crystal  space group  case  theory  result
monoclinic LaSb5O9  Cm, monoclinic  -  r²SCAN+rVV10  crystallographic density D_x 6.11 g/cm3; energy relative to competing phases 115 meV atom⁻¹; cohesive energy 4.68 eV atom⁻¹
monoclinic WHfO4  P2/c, monoclinic  -  r2SCAN  crystallographic density D_x 9.93 g/cm3; energy relative to competing phases 208 meV atom⁻¹; cohesive energy 7.04 eV atom⁻¹
trigonal MnZn3S4  P3m1, trigonal  -  HSEsol  crystallographic density D_x 3.96 g/cm3; energy relative to competing phases 9 meV atom⁻¹
orthorhombic Ba2SeO5  Fmm2, orthorhombic  -  r2SCAN  crystallographic density D_x 5.14 g/cm3; energy relative to competing phases 27 meV atom⁻¹; cohesive energy 4.67 eV atom⁻¹
ScCo2  Fd-3m  no spin  r2SCAN  crystallographic density D_x 6.94 g/cm3; cohesive energy 4.62 eV atom⁻¹; Fermi-level density of states 0.97 per eV per atom
cubic Co6La12Te  Im-3, cubic  -  r2SCAN  crystallographic density D_x 6.61 g/cm3; energy relative to competing phases 82 meV atom⁻¹; cohesive energy 4.26 eV atom⁻¹; Fermi-level density of states 0.74 per eV per atom
Th3Co2Tl2  Cmmm  -  r2SCAN  crystallographic density D_x 12.12 g/cm3; energy relative to competing phases -3 meV atom⁻¹; cohesive energy 4.71 eV atom⁻¹; Fermi-level density of states 0.75 per eV per atom
monoclinic MoTaTi  C2/m, monoclinic  -  r2SCAN  crystallographic density D_x 10.76 g/cm3; energy relative to competing phases 7 meV atom⁻¹; cohesive energy 6.22 eV atom⁻¹; Fermi-level density of states 0.91 per eV per atom
ZnBeGe2N4  Pmn21  -  r2SCAN  crystallographic density D_x 5.62 g/cm3; energy relative to competing phases 21 meV atom⁻¹; cohesive energy 4.55 eV atom⁻¹
trigonal Ho2GeCl2  P-3m1, trigonal  -  r²SCAN+rVV10  crystallographic density D_x 6.14 g/cm3; energy relative to competing phases -30 meV atom⁻¹
hexagonal GaFeMn  P6_3/mmc, hexagonal  -  r2SCAN  crystallographic density D_x 7.49 g/cm3; energy relative to competing phases 71 meV atom⁻¹; cohesive energy 3.67 eV atom⁻¹; Fermi-level density of states 0.22 per eV per atom
orthorhombic BiAuK2  Cmcm, orthorhombic  -  r2SCAN  crystallographic density D_x 5.67 g/cm3; energy relative to competing phases -30 meV atom⁻¹; cohesive energy 2.37 eV atom⁻¹